First-principles data

We ran r²SCAN on CoScC [#131] (spin-paired calculation) and found that its density of states within about 0.4 eV of the Fermi level is 0.601 states/eV per atom.

When CoPt2Ni3Si6 [P4mm] (+1% uniaxial strain along [110]) is calculated with GGA-PBEsol, the density of states within about 0.4 eV of the Fermi level is 0.301 states/eV per atom, the energy relative to the unstrained cell is 1.088 meV/atom and the uniaxial stress, positive in tension is 2.848 GPa.

When Ni₅Co₇ [#25] is calculated with r²SCAN, the density of states within about 0.4 eV of the Fermi level is 0.960 states/eV per atom, the spin polarisation near the Fermi level is -73.71 % and the largest spin moment on one atom is 1.901 μB.

We ran BEEF-vdW on Co₂FeB [#62] ((010) in-plane biaxial strain of +2.4%) and found that its density of states within about 0.4 eV of the Fermi level is 0.890 states/eV per atom, its spin polarisation near the Fermi level is -59.46 % and its largest spin moment on one atom is 2.575 μB.

We ran r2SCAN+rVV10 on SnVW₂S₈ [#44] ((010) in-plane biaxial strain of -0.75%) and found that its density of states within about 0.4 eV of the Fermi level is 0.207 states/eV per atom, its spin polarisation near the Fermi level is 33.69 % and its largest spin moment on one atom is 1.246 μB.

We ran GAM on Fe₃W₂As [#194] and found that its density of states within about 0.4 eV of the Fermi level is 0.779 states/eV per atom, its spin polarisation near the Fermi level is -26.32 % and its largest spin moment on one atom is 2.333 μB.

We ran HSE on Nb₄Ti₂ZrHfGe₄ [#38] and found that its density of states within about 0.4 eV of the Fermi level is 0.395 states/eV per atom.

When Mg2Y2Rh4SnSi3 [C2/m] is calculated with r2SCAN+SOC, the density of states within about 0.4 eV of the Fermi level is 0.432 states/eV per atom.

When Cu₁₂MoCr₂ [#87] is calculated with MVS, the density of states within about 0.4 eV of the Fermi level is 0.492 states/eV per atom, the spin polarisation near the Fermi level is 40.28 % and the largest spin moment on one atom is 3.587 μB.

We ran r2SCAN+D3(BJ) on W₃TiS₇Te [#156] and found that its density of states within about 0.4 eV of the Fermi level is 0.163 states/eV per atom, its shear modulus (Hill average) is 36.85 GPa, its Young's modulus (Hill average) is 90.84 GPa, its elastic constant C11 is 216.5 GPa, its elastic constant C12 is 54.37 GPa and its elastic constant C13 is 10.32 GPa.

We ran HSE on Ru₄OsCrNb₆ [#71] and found that its density of states within about 0.4 eV of the Fermi level is 0.658 states/eV per atom.

We ran DFT-LDA on NiW₃TaSi₇ [#25] and found that its density of states within about 0.4 eV of the Fermi level is 0.513 states/eV per atom.